First-principles data

Formula & Space group & Case & Method & Remark & Result \\
\hline
θ-tantalum nitride & - & complex formed by a tantalum-site vacancy and a magnesium-on-tantalum substitution (V$_\text{Ta}$–Mg$_\text{Ta}$), in the lowest-lying minimum on its diffusion path & PBEsol & not checked against measurements & lowest principal value of the force dipole tensor (positive when it dilates the crystal) -27.4 eV; intermediate eigenvalue of the elastic dipole tensor (positive for lattice expansion) -2.2 eV; largest principal value of the elastic dipole tensor (positive for lattice expansion) -0.8 eV \\
L12 scandium trialuminide & #221 & silver-on-aluminum substitution (Ag$_\text{Al}$) & PBEsol & not checked against measurements & lowest principal value of the force dipole tensor (positive when it dilates the crystal) -0.2 eV; intermediate eigenvalue of the elastic dipole tensor (positive for lattice expansion) 1.6 eV; largest principal value of the elastic dipole tensor (positive for lattice expansion) 1.6 eV \\
alpha-alumina & - & phosphorus-on-oxygen substitution (P$_\text{O}$), energetically preferred configuration in each charge state & DD-r2SCAN & not checked against measurements & minimum principal component of the elastic dipole tensor, charge state -1, Fermi level at the valence band maximum (positive for expansion) 21.3 eV; elastic dipole tensor, middle principal component, q = -1, E$_{F}$ at VBM, positive if the defect expands the lattice 34.8 eV; largest eigenvalue of the defect force-dipole tensor at charge -1, with the Fermi level at the valence band edge (positive when the defect expands the lattice) 44.0 eV \\
wurtzite aluminum nitride & #186 & complex formed by interstitial nitrogen and a silicon-on-aluminum substitution (N$_\text{i}$–Si$_\text{Al}$), energetically preferred configuration in each charge state & r2SCAN & not checked against measurements & minimum principal component of the elastic dipole tensor, charge state +1, Fermi level at the valence band maximum (positive for expansion) 1.7 eV; elastic dipole tensor, middle principal component, q = +1, E$_{F}$ at VBM, positive if the defect expands the lattice 7.7 eV; largest eigenvalue of the defect force-dipole tensor at charge +1, with the Fermi level at the valence band edge (positive when the defect expands the lattice) 19.8 eV \\
hcp ruthenium & - & magnesium on a lattice site (Mg$_\text{Ru}$) & RPBE & the same calculation in PBEsol missed its lab check & lowest principal value of the force dipole tensor (positive when it dilates the crystal) 3.9 eV; intermediate eigenvalue of the elastic dipole tensor (positive for lattice expansion) 3.9 eV; largest principal value of the elastic dipole tensor (positive for lattice expansion) 8.2 eV \\
monoclinic gallium oxide & - & complex formed by a gallium-site vacancy and an aluminum-on-gallium substitution (V$_\text{Ga}$–Al$_\text{Ga}$), in the lowest-lying minimum on its diffusion path & PBEsol & depends on the cell's size; a rival form or path lies close; not checked against measurements & minimum principal component of the elastic dipole tensor, charge state -3, Fermi level at the valence band maximum (positive for expansion) -9.5 eV; elastic dipole tensor, middle principal component, q = -3, E$_{F}$ at VBM, positive if the defect expands the lattice 4.7 eV; largest eigenvalue of the defect force-dipole tensor at charge -3, with the Fermi level at the valence band edge (positive when the defect expands the lattice) 7.0 eV \\
wurtzite zinc oxide & - & zinc-site vacancy (V$_\text{Zn}$), energetically preferred configuration in each charge state & DD-r2SCAN & not checked against measurements & minimum principal component of the elastic dipole tensor, charge state -1, Fermi level at the valence band maximum (positive for expansion) 2.0 eV; elastic dipole tensor, middle principal component, q = -1, E$_{F}$ at VBM, positive if the defect expands the lattice 2.5 eV; largest eigenvalue of the defect force-dipole tensor at charge -1, with the Fermi level at the valence band edge (positive when the defect expands the lattice) 2.6 eV \\
4H-silicon carbide & - & interstitial arsenic atom (As$_\text{i}$), in the lowest-lying minimum on its diffusion path & PBEsol & a rival form or path lies close; the supercell may bias an open shell's anisotropy; not checked against measurements & minimum principal component of the elastic dipole tensor, charge state +1, Fermi level at the valence band maximum (positive for expansion) 31.6 eV; elastic dipole tensor, middle principal component, q = +1, E$_{F}$ at VBM, positive if the defect expands the lattice 32.0 eV; largest eigenvalue of the defect force-dipole tensor at charge +1, with the Fermi level at the valence band edge (positive when the defect expands the lattice) 50.6 eV \\
monoclinic HfO2 & P21/c & N on O's site next to a vacancy of O, in the lowest form on its migration path & r2SCAN & a rival form or path lies close; not checked against measurements & minimum principal component of the elastic dipole tensor, charge state +1, Fermi level at the valence band maximum (positive for expansion) -3.0 eV; elastic dipole tensor, middle principal component, q = +1, E$_{F}$ at VBM, positive if the defect expands the lattice 2.2 eV; largest eigenvalue of the defect force-dipole tensor at charge +1, with the Fermi level at the valence band edge (positive when the defect expands the lattice) 3.6 eV \\
monoclinic ZrO2 & P21/c & interstitial Ru, in the lowest form on its migration path & r2SCAN & a rival form or path lies close; the supercell may bias an open shell's anisotropy; not checked against measurements & minimum principal component of the elastic dipole tensor, charge state +1, Fermi level at the valence band maximum (positive for expansion) 3.6 eV; elastic dipole tensor, middle principal component, q = +1, E$_{F}$ at VBM, positive if the defect expands the lattice 10.8 eV; largest eigenvalue of the defect force-dipole tensor at charge +1, with the Fermi level at the valence band edge (positive when the defect expands the lattice) 15.8 eV \\
alpha-molybdenum disilicide & #139 & tin-on-molybdenum substitution (Sn$_\text{Mo}$) & r2SCAN & not checked against measurements & lowest principal value of the force dipole tensor (positive when it dilates the crystal) 6.1 eV; intermediate eigenvalue of the elastic dipole tensor (positive for lattice expansion) 21.1 eV; largest principal value of the elastic dipole tensor (positive for lattice expansion) 21.1 eV \\
W & Im-3m & Ag on W's site next to a vacancy of W, in the lowest form on its migration path & PBEsol & this method missed its lab check & lowest principal value of the force dipole tensor (positive when it dilates the crystal) -13.8 eV; intermediate eigenvalue of the elastic dipole tensor (positive for lattice expansion) -8.7 eV; largest principal value of the elastic dipole tensor (positive for lattice expansion) -8.7 eV \\